DFT results

Crystal	Symmetry	System	Functional	Remark	Substitution energy E_sub [eV]
ordered PuAs₀.₇₅P₀.₂₅	Pm3̄m	P-site Zn, 1 in 4	SevenNet-l3i5 (machine-learned potential)	-	2.52
PdAgF₆	P1̄	F-site O (site 1 of 6), 1 in 36	DFT-LDA	doubtful: it includes the strain energy of another functional's geometry	1.86